Simulation summary

amorphous Al₂O₃ with 7.2 OH/nm², reaction O-H* + InCp → O-In* + CpH (InCp = (cyclopentadienyl)indium) at a full inhibitor layer of (dimethylamino)trimethylsilane (bound by SiMe3(NMe2) + H* → SiC3H9* + C2H7N; 2.7 per nm²), surface cell area 1.11 nm², p = 10 Pa | transition-state theory on rev-vdW-DF2//r2SCAN+rVV10 (remark: not checked against measurements; one patch of a glass that a learned potential made; the slab has a lower form; with estimated vibrations) | log10 of the net rate per site in s⁻¹, ignoring competing reactions (150 °C) -5.0 | log10 of the net rate per site in s⁻¹, ignoring competing reactions (250 °C) -4.0 | log10 of the net rate per site in s⁻¹, ignoring competing reactions (350 °C) -3.3
bare TiN(100) surface, reaction [C2H5S]* + Mo(CO)6 → [C2H5S]Mo(CO)5* + CO at a full inhibitor layer of ethanethiol (bound by EtSH → C2H5S* + ½ H2; 5.0 per nm²), less one molecule per cell,, surface cell area 1.78 nm², p = 10 Pa | transition-state theory on optB88-vdW//r2SCAN+rVV10 (remark: not checked against measurements; other bonds change too; with estimated vibrations) | log10 of the net rate per site in s⁻¹, ignoring competing reactions (150 °C) -4.7 | log10 of the net rate per site in s⁻¹, ignoring competing reactions (250 °C) -4.2 | log10 of the net rate per site in s⁻¹, ignoring competing reactions (350 °C) -3.8